Computed values

Within BEEF-vdW, Hg2SnSiAs4 in Fmm2, #42 is found to have an electronic density of states near the Fermi level (within about 0.4 eV) of 0.195 states/eV per atom.
Within DFT (LDA), Ru2GeSi in Fm-3m, #225 is found to have an electronic density of states near the Fermi level (within about 0.4 eV) of 0.205 states/eV per atom.
Within DFT-HSE06, Mg substituting for Si in Co2AlSi2 in P-3m1 (25% Mg) is found to have an electronic density of states near the Fermi level (within about 0.4 eV) of 0.452 states/eV per atom.
The Bi_{Fe} defect (next to 8 Fe) in D03 Fe3Si (1/24 substitution) was studied in DFT-r2SCAN, where its electronic density of states near the Fermi level (within about 0.4 eV) equals 0.758 states/eV per atom, its spin polarisation near the Fermi level equals -46.62 %, its total magnetization of the cell equals 51.27 Bohr magnetons and its largest local magnetic moment (spin contribution) equals 2.758 Bohr magnetons.
The v_{Sc} (q = 0) defect (8-fold site) in Sc-Ag-Cu-Al compound Sc4Ag2CuAl in R-3m, #166 (32-atom simulation cell) was studied in WC, where its electronic density of states near the Fermi level (within about 0.4 eV) equals 0.898 states/eV per atom.
Within LAK, Li substituting for Co in Co2FeAl in Fm-3m (25% Li) is found to have an electronic density of states near the Fermi level (within about 0.4 eV) of 0.445 states/eV per atom, a spin polarisation near the Fermi level of -30.06 %, a total magnetization of the cell of 10.12 Bohr magnetons and a largest local magnetic moment (spin contribution) of 3.097 Bohr magnetons.
The Be_{Au} defect in auricupride (AuCu3) (1/8 substitution) was studied in DFT-r2SCAN (remark: doubtful), where its electronic density of states near the Fermi level (within about 0.4 eV) equals 0.295 states/eV per atom.
Within DFT-r2SCAN, a neutral Sn vacancy in TiAu2Sn in P4/mmm (32-atom cell) is found to have an electronic density of states near the Fermi level (within about 0.4 eV) of 0.791 states/eV per atom.
Within DFT-PBEsol, Ru2B3 (ruthenium boride) in P6_3/mmc, #194 is found to have an electronic density of states near the Fermi level (within about 0.4 eV) of 0.208 states/eV per atom.
Ag2CuAl2 in Fmmm was studied in r²SCAN+D3(BJ), where its electronic density of states near the Fermi level (within about 0.4 eV) equals 0.327 states/eV per atom.
Within DFT (LDA), the v_{Si} (q = 0) defect in Ni5Si2 (nickel silicide) in Cccm, #66 (28-atom simulation cell) is found to have an electronic density of states near the Fermi level (within about 0.4 eV) of 0.739 states/eV per atom.
the La-Pd-Ag compound LaPd4Ag2 in I4/mmm, #139 was studied in r²SCAN+SOC, where its electronic density of states near the Fermi level (within about 0.4 eV) equals 0.373 states/eV per atom.
Within LAK, Ca3Pd9B2Sn in P-3m1 is found to have an electronic density of states near the Fermi level (within about 0.4 eV) of 0.315 states/eV per atom.
The N_{i} (q = 0) defect in Ta2CN in P-6m2, #187 (32-atom simulation cell) was studied in DFT-PBEsol, where its electronic density of states near the Fermi level (within about 0.4 eV) equals 0.309 states/eV per atom.
Within HISS, the v_{Ru} (q = 0) defect (next to 3 Mo, 3 Ni and 6 Ru) in Mo-Ru-Ni compound MoRu3Ni4 in Cm, #8 (24-atom simulation cell) is found to have an electronic density of states near the Fermi level (within about 0.4 eV) of 0.680 states/eV per atom.
Within DFT-HSE06, the Au-Ag-In compound Au3Ag7In2 in P2/m, #10 is found to have an electronic density of states near the Fermi level (within about 0.4 eV) of 0.266 states/eV per atom.